DFT results

* mercury zinc sulfide HgZn2S3 in No. 43, (010) slab, 17.6 Å film: PBEsol+D3(BJ) IP 5.9 eV
* In6Al2P5As3 in No. 1, substitutional Fe impurity at the Al site (next to 2 As and 2 P), 1 in 4: rMS-RPBEl (remark: doubtful: it includes the strain energy of another functional's geometry) energy of substitution 2.1 eV
* niobium ruthenium silicide NbRu5Si4 in No. 123: PET-OMAD-S (machine-learned potential) GH 93.81 GPa, Hill-averaged Young's modulus 249.3 GPa, single-crystal elastic constant C11 407.2 GPa, single-crystal elastic constant C12 134.8 GPa, single-crystal elastic constant C13 188.1 GPa, single-crystal elastic constant C33 351.5 GPa
* cesium zinc indium phosphide CsZnInP2 in No. 12, (010) slab, 8.3 Å film: BEEF-vdW EA 3.2 eV
* molybdenum zinc indium fluoride MoZnInF6 in No. 149, (11-20) slab, 8.2 Å film: HSE06 IP 5.9 eV
* Ce2N2Se in No. 164: HSE06 calculated electronic band gap 2.0 eV
* UCuPO in P4/nmm, (100) surface, 3.7 Å film: PBEsol density of states N(E) averaged over approximately EF ± 0.2 eV 1.266 states/eV per atom, near-EF spin polarization 93.56 %, highest spin magnetic moment among all atomic sites 1.495 μB
* La8As5P in No. 82, neutral La monovacancy (3-fold site), 28-atom cell: AM05 density of states N(E) averaged over approximately EF ± 0.4 eV 0.793 states/eV per atom
* Co-Pt compound CoPt3 in No. 47, substitutional Zn impurity at the Pt site (next to 4 Co and 8 Pt), 16.7% Zn: optB88-vdW density of states N(E) averaged over approximately EF ± 0.4 eV 1.097 states/eV per atom, near-EF spin polarization -40.90 %, total spin magnetic moment of the cell 4.775 μB, highest spin magnetic moment among all atomic sites 1.817 μB
* Zr3Se4, (001) film, about 12 Å thick, with Te for the outermost Se: HSE06 calculated electronic band gap 0.0 eV
* Nb-Ru-Cu-Al compound NbRu4CuAl4 in No. 38, neutral Ru-on-Al antisite defect (next to 6 Al, 2 Cu and 6 Ru), 40-atom cell, from the pure elements: r2SCAN defect formation enthalpy ΔHf 2.3 eV
* bismuth copper oxide Bi2CuO4 in No. 139, (100) slab, 3.9 Å film: r2SCAN average nearest-neighbor distance 2.020 Å, extent of the slab's atomic coordinates along the surface normal 2.053 Å, minimum interatomic distance 1.838 Å